Within DFT-r2SCAN, vacancy-mediated hafnium diffusion in Al1 Sc1 [Pm3̄m] (on Sc's site, paired with a vacancy of Sc) is found to have a Bader charge of Hf (at the transition state) of 0.65 e, a magnetic moment of Hf (at the transition state) of 0 μB, a relaxation volume (at the transition state) of -2.6 Å³ and a shortest Hf-Al distance (at the transition state) of 2.71 Å.
Lithium substituting for gallium next to calcium substituting for gallium (Li_Ga–Ca_Ga) in wurtzite GaN [P6₃mc] (charge -2, spin 1/2, about Cs symmetry, nucleus: N with 2 Ga at 1.90 Å, 1 Li at 2.07 Å and 1 Ca at 2.19 Å, with the most spin) was studied in DFT-HSE06, where its net p spin on the atom (in its PAW sphere) equals 0.538 electrons.
Within DFT-HSE06, substitutional C on an O site with added H near the amorphous Al₂O₃/amorphous InGa₃Zn₂O₈ interface (1.0 Å into the amorphous InGa3Zn2O8 from interface 1) (remark: one site in one model) is found to have a net spin moment (charge state -1) of 0.00 μB.
Within DFT-HSE06, In on C's site in Si2CN4 [Aea2] (remark: a further charge may be stable; not checked against measurements) is found to have a highest stable charge of 2 e.
Within PBEsol on HSE06 geometries, vanadium substituting for silicon next to chlorine substituting for carbon in 4H-SiC [P6₃mc] (4H polytype, charge +3, spin 1/2, on the quasi-cubic site of C and the quasi-cubic site of Si, about Cs symmetry, nucleus: Si with 4 C at 1.87 to 1.90 Å, 3.21 Å from the atom with the most spin, mean of 2 alike) is found to have a net spin on the atom (in its Voronoi cell) of 0.004 electrons.
the gas-phase ligand exchange RhF6 + BCl3 → RhClF5 + BCl2F was studied in transition-state theory with Eckart tunneling on ωB97M-V//ωB97X-D3(BJ) (remark: not checked against measurements; in ωB97M-V at 300 °C it's limited by collisions, so only an upper bound; overstated, as the saddle lies below the reactants; the pair may be trapped as a complex), where its log10 of the reaction probability per collision (100 °C, high-pressure limit) equals 0.0, its log10 of the reaction probability per collision (200 °C, high-pressure limit) equals 0.0, its log10 of the reaction probability per collision (300 °C, high-pressure limit) equals 0.0 and its log10 of the reaction probability per collision (400 °C, high-pressure limit) equals 0.0.
An ordered monolayer of the carboxylic acid C7H6O2 (R-COOH → RCOO* + H*, R = phenyl, H* on a surface anion) on pristine (110) face of RuO₂ (2.55 molecules per nm², 1 per cell) was studied in rev-vdW-DF2 (remark: r2SCAN+rVV10's magnetism here may be an artefact; without spin, though the layer may be magnetic), where its mean number of bonds to the surface equals 2 per molecule and its mean bond length from the molecule's O to the surface's Ru equals 2.09 Å.
Within DD-r2SCAN, vanadium substituting for lanthanum in A-La₂O₃ (net spin 1 μB at charge +3 and 0 μB at charge +2) (remark: such values missed their lab check) is found to have a vertical emission energy if radiative (electron capture at charge +3) of 3.80 eV.
An O atom (bonded to 1 Ga and 3 Zn; 3.33 Å from the defect) at interstitial H (charge +1; as a hydroxyl; nearest metals Ga at 2.2 Å, Ga at 2.4 Å, Zn at 2.5 Å, Zn at 2.7 Å and Zn at 2.9 Å) in amorphous Ga-Zn oxide (Ga:Zn = 1:2) was studied in DFT-r2SCAN (remark: such values missed their lab check; a learned potential made the glass), where its quadrupole coupling C_Q of ¹⁷O equals -2.95 MHz and its field-gradient asymmetry η equals 0.36.
Within r2SCAN with HSE06 band edges, an iron interstitial (Feᵢ) in Al7 B1 N8 [Cm] (an ordered alloy) (remark: a lower state may be missing; less sure for a partly filled d or f shell; the host's gap may be too narrow) is found to have a transition level above valence band (-1/-2) of 4.49 eV and a transition level below conduction band (-1/-2) of 0.59 eV.
The band of the rock of CH3 bonded to Ga (the higher in wavenumber of 2 such; one mode per cell) at the reacting site after the step GaMe3 → GaMe2* + Me* on clean (110) surface of molybdenum (1.1 nm² cell) was studied in DFT-PBEsol (remark: such values missed their lab check in r2SCAN+rVV10; the product may have lower forms), where its harmonic wavenumber equals 730 cm-1.
a short-circuited TiN(111)/Hf₀.₅Zr₀.₅O₂(001)/TiN(111) capacitor with a polar Pca2_1 film and Ti-terminated electrodes (8 cation planes thick, ordered alloy, rock-salt TiN strained to fit the film, abrupt single-domain model, polarization counted from cubic fluorite, with 1/2 O added for each outermost cation at its top interface, polarized toward the top interface) was studied in RPBE on r2SCAN+rVV10 geometries (remark: not checked against measurements; electrons in the film probably pin an interface's barrier; the reference film became distorted at an interface), where its shift of the top interface's electron barrier from the stoichiometric interface's equals 0.10 eV.